Calculated properties

We ran r2SCAN on SrPdAuAl2 [P4/nmm] and found that its elastic modulus c11 is 136 GPa, its elastic modulus c12 is 45.8 GPa, its elastic modulus c13 is 70.6 GPa, its elastic modulus c33 is 107 GPa, its elastic modulus c44 is 32.3 GPa and its elastic modulus c66 is 21.2 GPa.

When ScSe [Cmcm] is calculated with r²SCAN+rVV10 (remark: elastically unstable), the elastic modulus c44 is 18.4 GPa, the elastic modulus c55 is 92.0 GPa and the elastic modulus c66 is -13.3 GPa.